DFT results

a free-standing (100) film of 6 cation layers cut from antipolar orthorhombic (Pbca) Hf0.5Zr0.5O2, indexed on a 10.0 × 5.2 × 5.1 Å cell, Hf and Zr in alternate planes, at +3% biaxial strain, bare by one-shot HSE06 on r2SCAN+rVV10 orbitals and geometries (remark: not checked against measurements; it may have no barrier to the lower form; only metastable) → surface energy (mean of both faces, relative to the equally strained crystal) 1.65 J/m2, energy relative to the bulk monoclinic (P21/c) phase without strain 620.1 meV per cation